First-principles data

Li<sub>2</sub>PdSn (Fm-3m, cubic); r²SCAN+rVV10; bulk modulus 67 GPa
Sr<sub>3</sub>PtP<sub>4</sub> (Immm, orthorhombic); r²SCAN; elongation of the equilibrium shape 1.31; flatness of the equilibrium shape 1.07; share of the equilibrium shape on its main form of face 33 %; mean surface energy of the equilibrium shape 0.67 J/m²; formation energy of a 5 nm particle -0.985 eV per atom; sphericity of the equilibrium shape 0.91
PdGa15Ge4Sb8Te4 (Cm); r²SCAN+rVV10; formation energy -0.18 eV/atom
BaSrO2 (R-3m), interstitial Cu; the study of a defect in DD-RSH-CAM (on r²SCAN's structures); defect's deepest level by DD-RSH-CAM, from the nearer band edge 2.20 eV
MgHg<sub>2</sub>CdS<sub>4</sub> (I-42m, tetragonal), Fe interstitial; the study of a defect (r²SCAN+rVV10, against HSE06's band edges); defect's formation energy in mid-gap, under the growth that favours it 0.97 eV; interstitial's formation energy in mid-gap, from its element 0.23 eV
In3Te2Se2 (C2/m), (31-1) surface; r²SCAN+rVV10; work function 4.70 eV
Ba<sub>5</sub>Hf<sub>4</sub>S<sub>13</sub> (I4/mmm, tetragonal); r²SCAN+rVV10; formation energy -2.18 eV/atom
double perovskite Sr<sub>2</sub>ZnUO<sub>6</sub>; GGA-PBEsol; net magnetic moment 0.00 μB/atom